Relaxed structures from a DFT study of the aqueous cleavage of the Si-O bond of SiF3-OSi(OH)3 (a cluster model of SiO2) by HF2⁻; 1 further explicit water

They can include metastable forms and fragments. Learned potentials proposed many of the starting structures.

The reactants' complex (5 F, 6 H, 5 O and 2 Si atoms, charge -1, singlet), relaxed in B3LYP-D4 in a continuum of water:
18
pbc="F F F"
O 2.656 1.744 -0.178
Si 1.314 0.878 -0.499
O 0.473 1.785 -1.544
O 1.739 -0.598 -1.019
O 0.408 0.694 0.866
Si -0.504 0.269 2.071
F -1.918 0.985 2.066
F -0.739 -1.293 2.187
F 0.173 0.69 3.448
F -2.029 1.136 -1.704
F -2.159 -0.731 -0.395
O -0.191 -2.428 -0.951
H 3.396 1.312 0.274
H -0.497 1.585 -1.653
H 1.052 -1.326 -1.001
H -2.112 0.188 -1.043
H -0.973 -1.863 -0.729
H -0.089 -3.027 -0.195

The products' complex (5 F, 6 H, 5 O and 2 Si atoms, charge -1, singlet), relaxed in B3LYP-D4 in a continuum of water:
18
pbc="F F F"
O 1.101 1.097 1.414
Si 0.035 1.963 0.547
O 0.26 1.484 -1.026
O -1.526 1.781 0.992
O 0.299 3.557 0.759
Si -0.3 -2.23 -0.02
F 0.952 -1.518 0.92
F -0.823 -3.142 1.276
F -1.491 -2.822 -1.044
F 0.791 -3.381 -0.569
F -1.285 -0.903 0.366
O 0.319 -1.145 -1.491
H 1.098 0.119 1.297
H -0.281 1.901 -1.715
H -1.841 0.863 0.901
H 1.176 3.923 0.572
H 1.2 -1.391 -1.82
H 0.316 -0.155 -1.358

An intermediate (5 F, 6 H, 5 O and 2 Si atoms, charge -1, singlet), relaxed in B3LYP-D4 in a continuum of water:
18
pbc="F F F"
O 1.584 2.299 -1.057
Si 0.256 1.622 -0.379
O 0.266 1.896 1.226
O -1.071 2.358 -0.989
O 0.201 0.023 -0.679
Si 1.178 -1.297 -0.796
F 1.839 -1.955 0.543
F 1.456 -2 -2.24
F -0.172 -2.333 -0.594
F 2.579 -0.353 -1
F -1.203 0.112 2.637
O -2.02 -1.689 1.252
H 2.341 1.693 -1.138
H -0.27 1.294 1.788
H -1.224 2.316 -1.945
H -1.549 -0.644 2.039
H -2.824 -1.417 0.78
H -1.367 -1.925 0.552

An intermediate (5 F, 6 H, 5 O and 2 Si atoms, charge -1, singlet), relaxed in B3LYP-D4 in a continuum of water:
18
pbc="F F F"
O -0.996 1.398 1.97
Si -0.963 -0.084 1.295
O -2.538 -0.405 1.046
O -0.247 -1.219 2.215
O -0.138 -0.077 -0.156
Si 1.799 0.058 -0.352
F 3.458 0.169 -0.48
F 1.884 -1.394 0.546
F 1.747 0.905 1.12
F 1.62 -0.831 -1.764
F 1.526 1.488 -1.193
O -1.501 0.373 -2.279
H -0.132 1.831 2.06
H -2.803 -1.303 0.797
H 0.617 -1.522 1.866
H -1.022 0.958 -2.888
H -1.649 -0.444 -2.783
H -0.663 0.099 -1.019

An intermediate (5 F, 6 H, 5 O and 2 Si atoms, charge -1, singlet), relaxed in B3LYP-D4 in a continuum of water:
18
pbc="F F F"
O 0.05 -2.018 -0.463
Si 0.53 -1.095 0.843
O -0.581 -1.165 2.05
O 1.893 -1.834 1.371
O 0.729 0.372 0.259
Si -0.112 1.91 0.281
F 1.235 2.659 -0.423
F -1.529 1.147 0.907
F 0.423 2.266 1.849
F -0.97 3.376 0.209
F -0.733 1.568 -1.361
O -0.685 -0.637 -2.454
H -0.213 -2.945 -0.349
H -1.23 -0.439 1.969
H 2.282 -1.537 2.207
H -0.388 -1.285 -1.706
H -0.008 -0.652 -3.156
H -0.691 0.309 -2.031

An intermediate (5 F, 6 H, 5 O and 2 Si atoms, charge -1, singlet), relaxed in B3LYP-D4 in a continuum of water:
18
pbc="F F F"
O 2.574 -0.551 0.54
Si 1.054 -0.508 -0.047
O 1.17 -0.735 -1.654
O 0.452 1.095 0.052
O 0.02 -1.353 0.8
Si -1.725 -1.267 1.139
F -3.385 -1.111 1.476
F -1.574 0.499 1.359
F -2.036 -0.966 -0.512
F -1.405 -1.465 2.793
F -1.884 -2.937 0.915
O 0.537 2.817 -1.72
H 2.701 -0.615 1.5
H 1.797 -1.386 -2.004
H -0.426 1.101 0.563
H 0.179 2.477 -2.558
H 1.453 3.076 -1.919
H 0.497 1.828 -0.725

An intermediate (5 F, 6 H, 5 O and 2 Si atoms, charge -1, singlet), relaxed in B3LYP-D4 in a continuum of water:
18
pbc="F F F"
O 0.297 1.865 0.755
Si 0.251 0.346 1.405
O -1.084 0.09 2.31
O 1.459 0.092 2.47
O 0.39 -0.615 0.099
Si -0.673 -0.765 -1.316
F -1.167 -2.31 -0.928
F -1.929 -0.046 -0.418
F -1.618 -0.664 -2.704
F 0.633 -1.295 -2.22
F 2.261 -2.249 0.215
O -0.109 1.07 -1.771
H 0.02 2.638 1.269
H -1.906 0.007 1.8
H 2.373 0.278 2.207
H 1.519 -1.607 0.134
H 0.025 1.632 -0.966
H -0.743 1.534 -2.342
